{"compound": "Ag substituting for Ru in amorphous Ru50Zr50", "system": "averaged over sites", "method": "PBEsol on r2SCAN geometries", "remark": "the same calculation in r2SCAN missed its lab check; a learned potential made the glass; sites were chosen for an easy hop of the host's atom", "activation energy of the vacancy hop relative to Ru's own (barrier difference less binding) [eV]": -0.27}
{"compound": "Ti substituting for Ru in amorphous Ru50Ti50", "system": "averaged over sites", "method": "PBEsol on r2SCAN geometries", "remark": "the same calculation in r2SCAN missed its lab check; a learned potential made the glass; only 2 sites gave a value; sites were chosen for an easy hop of the host's atom", "activation energy of the vacancy hop relative to Ru's own (barrier difference less binding) [eV]": 0.21}
{"compound": "Si on Ru's site in amorphous Ru50Zr50", "system": "mean over sites", "method": "DFT (r2SCAN)", "remark": "this method missed its lab check; a learned potential made the glass; sites were chosen for an easy hop of the host's atom", "activation energy of the vacancy hop relative to Ru's own (barrier difference less binding) [eV]": 0.53}
{"compound": "Pt substituting for Ru in amorphous Ru50Ta50", "system": "averaged over sites", "method": "PBEsol on r2SCAN geometries", "remark": "the same calculation in r2SCAN missed its lab check; a learned potential made the glass; only 2 sites gave a value; sites were chosen for an easy hop of the host's atom", "activation energy of the vacancy hop relative to Ru's own (barrier difference less binding) [eV]": -0.05}